First-principles data

Within r2SCAN ΔSCF, amorphous Ga-Zn oxide (Ga:Zn = 5:1) (defect-free, quenched sample 1) (remark: such values missed their lab check; a learned potential made the glass) is found to have a change in the mean binding-energy difference O 1s less Ga 2p (relative to crystalline β-Ga2O3) of -0.13 eV and a change in the mean binding-energy difference O 1s less Zn 2p (relative to crystalline ZnO) of -0.04 eV.